Simulation summary

According to HSE06, InGeSe in R-3m has a calculated E_gap of 0.75 eV.

At the r²SCAN+rVV10 with HSE06 band edges level, the SrNbO3 (100) (Pnma)/LaLuO3 (100) (Pnma) interface (remark: this method failed a lab check: a barrier's change between two metals on one substrate) shows an n-type barrier height of 2.18 eV and a p-type barrier height of 4.37 eV.

According to r²SCAN+rVV10 with HSE06 band edges, a RuAl2 (111) (Fddd)/Si3N4 (10-10) (P6_3/m) junction has a valence-band edge of the film above that of the substrate of 3.15 eV and a conduction-band edge of the film above that of the substrate of -2.04 eV.

At the r²SCAN+rVV10 level, Mg2Si (111) (Fm-3m) with a BaF2 (111) (Fm-3m) overlayer shows an ideal work of separation of 1.18 J/m^2, a minimum interfacial distance of 1.97 angstrom and a potential step due to the interface dipole of -1.77 eV.

At the r²SCAN+rVV10 level, a vertical MoTeS/MoSe2 heterostructure of monolayers shows a binding energy per unit area of 17.6 meV Å⁻², an interface spacing of 3.42 angstrom and an interface dipole barrier of 0.0907 eV.

According to HSE06 + spin-orbit coupling, the interface of Ge with Ge0.03125Si0.96875 (substrate: Si0.3125Ge0.6875(001)) has a conduction-band edge of the second layer above that of the first layer of -0.695 eV, a valence-band edge of the first layer above that of the second layer of 0.668 eV, a calculated band gap E_g of the first layer of 0.699 eV and a calculated band gap E_g of the second layer of 0.672 eV.

At the HSE06 + spin-orbit coupling level, the interface of Al0.8125In0.1875As with Ga0.3125Al0.6875Sb (substrate: AlAs0.4375Sb0.5625(001)) shows a conduction-band edge of the second layer above that of the first layer of 0.243 eV, a valence-band edge of the first layer above that of the second layer of -0.830 eV, a calculated band gap E_g of the first layer of 1.65 eV and a calculated band gap E_g of the second layer of 1.07 eV.

According to r²SCAN+rVV10 with HSE06 band edges, P6/mmm NdGa2(10-11) on Fm-3m Mg2Si(111) (remark: this method failed a lab check: a barrier's change between two metals on one substrate; 4f levels left out) has an n-type barrier height of -0.0260 eV and a p-type barrier height of 0.564 eV.

At the r²SCAN+rVV10 level, La2O3 (0001) (P-3m1) with a MgV2O6 (001) (C2/m) overlayer shows an ideal work of separation of 1.32 J/m^2, a minimum interfacial distance of 1.77 angstrom and a potential step due to the interface dipole of 2.70 eV.

According to r²SCAN+rVV10, BeS (110) (F-43m) with a Nb (110) (Im-3m) overlayer has a minimum interfacial distance of 2.40 angstrom and a potential step due to the interface dipole of 0.458 eV.

According to r²SCAN+rVV10, P63/mmc Re(0001) on Fm-3m LaSb(100) has an ideal work of separation of 2.26 J/m^2, a minimum interfacial distance of 2.79 angstrom and a ΔΦ (film relative to the substrate) of 1.27 eV.

At the r²SCAN+rVV10 with HSE06 band edges level, the TaP (103) (I4_1md)/Ag3AsS4 (010) (Pmn2_1) interface, coincidence cell 2 (remark: this method failed a lab check: a barrier's change between two metals on one substrate) shows an n-type barrier height of 0.801 eV and a p-type barrier height of 0.788 eV.